MACE-MPA-0 (machine-learned potential) predicts that Pt1 Rh1 W6 (P4/mmm) has a bulk elastic modulus of 283 GPa.